1. orthorhombic WP₂, sheared by +2.4% between the [010] and [001] axes: GGA-PBEsol density of electronic states g(E) within roughly 0.2 eV on either side of the Fermi level 0.182 states/eV per atom, energy relative to the unstrained structure 4.265 meV atom⁻¹, shearing stress 3.919 GPa